Calculated properties

Within vdW-DF-C09, NaLaCu$_2$I$_6$ (space group R$\bar{3}$, No. 148) (remark: doubtful: it relaxed to a cell whose proportions differ from the given one's by over 8%) is found to have a hole eff. mass (directional harmonic avg.) of 1.341 mₑ.
Cd$_2$Be$_2$SSe$_3$ (space group P3m1, No. 156) was studied in DFT (PBEsol) (remark: doubtful), where its one-third of the trace of the high-frequency dielectric tensor equals 6.709 and its zero-frequency electronic refractive index (directional average) equals 2.590.